When randomly placed V atoms on Al sites in RuAl [Pm-3m] (2.8 per 100 lattice sites, or 6% of the Al sites, atoms at rest, averaged over directions) is calculated with PBEsol + Kubo-Greenwood, the residual resistivity is 11.9 μΩ cm and the residual resistivity per defect concentration is 4.2 μΩ cm per % of sites. We ran PBE0-D3(BJ)/SMD//B3LYP-D4 on the aqueous conversion of H3PO4 and Si(SiH3)3(NHSiH3) into SiH3(NH2) and Si(SiH3)3(OP(O)(OH)2) (undissociated molecules at 1 mol/L in pure water, no explicit solvent) (remark: checked against only a few measurements) and found that its Gibbs energy of reaction at 25 °C is -21.3 kJ/mol. When the reaction Al(N(CH3)2)3* → Al(N(CH3)2)2* + N(CH3)2* on Al/Cu-terminated η2-CuAl(001) (axes b < c < a) is calculated with r²SCAN+rVV10//rev-vdW-DF2 (remark: this method puts whole depositions too far uphill), the reaction energy (each species adsorbed separately) is -0.21 eV. When the Ag atom at the coherent Ir/Ru interface with Ir(111) ∥ Ru(0001) (one solute atom per 0.77 nm², matched at 1:1 surface cells, rotated by 0°, Ru strained by 0.5% and 0.5%) is calculated with RPBE (remark: not checked against measurements; an idealized interface, with no sites tried inside the Ru), the segregation energy from a substitutional site in bulk Ir (negative if bound) (most stable site) is -0.10 eV. We ran HSE06 on r²SCAN geometries on an O atom (bonded to 4 In; 3.20 Å from the defect) at an O vacancy with one H 2.1 Å away (charge -1; as H on metal; the missing O was bonded to 2 In and 2 Zn; the metals nearest to the vacant site are In at 1.4 Å, Zn at 2.2 Å, Zn at 2.6 Å, Zn at 2.7 Å and In at 2.7 Å) in amorphous In-Ga-Zn-O (In:Ga:Zn = 5:1:6) (remark: such values missed their lab check; a learned potential made the glass; the structure isn't a minimum in HSE06; it may ionize in a larger cell; metals trap two of the electrons, and in HSE06 such forms are almost never as stable as charge +1) and found that its quadrupole coupling C_Q of ¹⁷O is 4.38 MHz. We ran LAK on r²SCAN geometries on an In atom (bonded to 5 O and 1 H; to 6 O without the defect; 2.28 Å from the defect) at an O vacancy holding one H (charge -1; as H on metal; the missing O was bonded to 2 In and 2 Ga; nearest metals In at 1.9 Å, Ga at 1.9 Å, Ga at 2.1 Å, In at 2.6 Å and Ga at 3.5 Å) in non-crystalline In-Ga oxide of metal composition In:Ga = 2:1 (remark: such values missed their lab check, which had only other elements; a learned potential made the glass; metals trap two of the electrons, and in HSE06 such forms are almost never as stable as charge +1) and found that its quadrupole coupling C_Q of ¹¹⁵In is -222 MHz. We ran r²SCAN on Ga replacing As near the interface between pseudomorphic Al0.25Ga0.75As and the GaAs(001) substrate (0.9 Å into the GaAs from interface 1, at a site bonded to 4 Ga) (remark: one site in one model; shallow levels aren't counted) and found that its stable charge with the Fermi level at the VBM of GaAs is 0.00 e and its stable charge with the Fermi level at the CBM of GaAs is -2 e. We ran r²SCAN on r²SCAN+rVV10 geometries on a surface Mo atom (bonded to 10 Mo, and to N of the adsorbate; 0.1 Å above the adsorbate-free surface's top heavy atom) beside intact adsorbed MeNH2 on uncovered (110) face of molybdenum (coverage 0.89 per nm²) and found that its Bader charge of Mo (ground state) is 0.20 e and its Bader charge of Mo (with the core hole, counting its charge) is -0.24 e. When gaseous N2O (name: nitrous oxide) is calculated with binary-encounter-Bethe (BEB) theory on G0W0 levels//ωB97X-D3(BJ) (remark: this method missed its lab check), the peak total electron-impact ionization cross section is 4.32 Å². We ran r²SCAN+rVV10 on the etch step COF2(g) → COF (on 1 In and 1 O) + F (on 2 In), with the surface's In-O parted (COF2 breaking its C-F bond) on bare bixbyite In2O3(111) (1.78 nm² cell) (remark: not checked against measurements; no saddle was found) and found that its activation barrier (from the start of the path) is 0.00 eV. We ran r²SCAN on the H-Bi pair (H_{i}–Bi_{Ge}) in Ge (at the measured lattice, charge 0) and found that its Bader charge of Ge (mean over 3 atoms 6.1 Å from the defect's centre) is -0.01 e. We ran r²SCAN+rVV10 on the band of the Hf-O stretch of OH bonded to Hf (one mode per cell) at the reacting site after the step O-Hf(NEtMe)(OH)2* + H2O → O-Hf(OH)3* + HNEtMe (earlier: Hf(NEtMe)4 binds at O-H and loses NEtMe as HNEtMe, then H2O replaces the grafted group's NEtMe with OH, releasing HNEtMe (twice)) on SiO2(101) (α-cristobalite, 4.9 single silanols/nm²) (1.6 nm² cell) (remark: the product may have lower forms) and found that its mean length of the stretching bonds is 1.919 Å and its Cartesian force constant between the bond's two atoms (along the bond) is 24.9 eV/Å². When a Ga atom (bonded to 4 O at 1.81 to 1.89 Å) (the higher in coupling of 2 such) in non-crystalline Ga-Zn oxide of metal composition Ga:Zn = 1:2 (defect-free, quenched sample 4) is calculated with r²SCAN with semicore states (remark: such values missed their lab check; a learned potential made the glass), the quadrupole coupling C_Q of ⁷¹Ga is 16.1 MHz. When an O vacancy near the interface of SiO2 on Si(001) (0.0 Å into the Si from interface 1, total charge 0, reaction: among the atoms of Si-Si + HCl, a step that breaks Si-Si and Cl-H and forms Si-H, Si-H and Si-Cl) is calculated with r²SCAN+rVV10 (remark: one path at one site in one model; not checked against measurements), the energy of the initial state relative to the neutral site alone and HCl in the gas is 0.37 eV and the energy of the final state relative to the neutral site alone and HCl in the gas is 0.93 eV. When Ag substituting for Sn in cassiterite (SnO2) (charge 0, spin 1/2, about C2h symmetry, nucleus: Sn with 6 O at 2.02 to 2.07 Å, 3.74 Å from the atom with the most spin, mean of 2 alike) is calculated with PBEsol on HSE06 geometries, the net spin on the atom (in its Voronoi cell) is 0.002 electrons. We ran transition-state theory with Eckart tunneling on ωB97M-V//ωB97X-D3(BJ) on the gas-phase protolysis Pt(MeCp)(CH3)3 + CH3C(O)OH → Pt(CH3C(O)O)(MeCp)(CH3)2 + CH4 (remark: this method missed its lab check on rates) and found that its log10 of the rate constant in cm³ molecule⁻¹ s⁻¹ (100 °C, high-pressure limit) is -32.5, its log10 of the rate constant in cm³ molecule⁻¹ s⁻¹ (200 °C, high-pressure limit) is -29.0, its log10 of the rate constant in cm³ molecule⁻¹ s⁻¹ (300 °C, high-pressure limit) is -26.7 and its log10 of the rate constant in cm³ molecule⁻¹ s⁻¹ (400 °C, high-pressure limit) is -25.0. We ran harmonic transition-state theory on RPBE//rev-vdW-DF2 on the reaction Ni(tmeda)Cl2* + Al(N(CH3)2)2* → Ni(tmeda)Cl* + Al(N(CH3)2)2Cl* on Al-terminated Ni2Al3(10-11) (tmeda: tetramethylethylenediamine) and found that its log10 of the forward rate constant in s⁻¹ (200 °C, per site at unit coverages) is 11.7, its log10 of the forward rate constant in s⁻¹ (300 °C, per site at unit coverages) is 12.1, its log10 of the forward rate constant in s⁻¹ (400 °C, per site at unit coverages) is 12.4 and its log10 of the backward rate constant in s⁻¹ (300 °C, per site at unit coverages) is 2.6. When Al_2 adsorbed on pristine rutile TiO2(110) (lowest form found, unreacted with the surface) is calculated with rev-vdW-DF2 (remark: the same calculation in r2SCAN+rVV10 missed its lab check; an atom lies within the surface; the lowest form lies wholly beneath the top layer; the intact adatom is only metastable; the program warned about an electronic state; depends on the slab's thickness), the binding energy per atom against isolated adatoms (positive if bound) is -0.14 eV and the energy to detach one atom as an isolated adatom is -0.28 eV. We ran PBEsol on the band of the O-H stretch of OH bonded to Ga and In (one mode per cell) at the reacting site before the step O-H* + TiCl4 → O-TiCl3* + HCl on amorphous InGaZnO4 with 6.9 OH per nm² (1.2 nm² cell) (remark: not checked against measurements; one small patch, and a learned potential made the glass) and found that its infrared intensity (per cell, field normal to the surface) is 12 km/mol. When the vacancy-F pair (v_{Cd}–F_{Te}) in CdTe (charge +1, atom: F with 2 Cd at 2.20 Å, part of the defect) is calculated with PBEsol ΔSCF on r²SCAN geometries (remark: such values missed their lab check, which had only other elements), the core-level F 1s binding-energy shift (relative to F on Te's site at charge +1) is -0.05 eV. When a β-Ga2O3 film (C2/m phase, (100) orientation, free-standing, 6 cation layers) (indexed on a 12.2 × 3.0 × 5.8 Å cell, 2×1 cell, bare, doped with 1 Mg for Ga and 1 interstitial H per 35 Å² cell, dopants in the second cation layer) is calculated with r²SCAN+rVV10 (remark: not checked against measurements), the solution energy (taking up rock-salt MgO and H2O and giving off β-Ga2O3) is -0.122 eV per Mg and the change on doping in the vacuum-level step (face near the dopants minus far face) is 0.10 eV. We ran LAK on r²SCAN geometries on an O atom (neighbours Zn at 1.96 Å (which has 3 O), Zn at 1.98 Å (4 O), Zn at 2.17 Å (4 O), In at 2.18 Å (6 O); 2.78 Å from the defect) at interstitial H (charge -1; as H on metal; nearest metals Zn at 1.7 Å, In at 1.9 Å, Zn at 2.9 Å, Zn at 3.3 Å and Zn at 3.4 Å) in non-crystalline In-Zn oxide of metal composition In:Zn = 1:1 (remark: such values missed their lab check; a learned potential made the glass; usually not the lowest form at this charge; includes a lasting rearrangement of the glass) and found that its quadrupole coupling C_Q of ¹⁷O is -2.29 MHz and its field-gradient asymmetry η is 0.23. When N substituting for O in ZrSiO4 [I41/amd] (in the growth that favours it most, with chemical potentials relative to the elements of -1.03 eV for N and -3.85 eV for O) is calculated with r²SCAN with HSE06 band edges (remark: an unsure finite-size correction; not checked against measurements), the formation energy with Fermi level at valence band top (charge +5) is -3.74 eV and the formation energy with Fermi level at valence band top (charge +4) is -3.34 eV. When isolated Ca atom on substrate-free 1H-MoSe2 single layer with two side-by-side through-thickness Se divacancies is calculated with rev-vdW-DF2 on r²SCAN+rVV10 geometries (remark: the same calculation in r2SCAN+rVV10 missed its lab check), the binding energy (at its deepest site, against the free atom, positive if bound) is 4.24 eV, the energy relative to the free atom (at the transition state for passing through) is -2.83 eV, the energy relative to an adatom on the pristine sheet (at its deepest site) is -3.22 eV and the energy relative to an adatom on the pristine sheet (at the transition state for passing through) is -1.81 eV.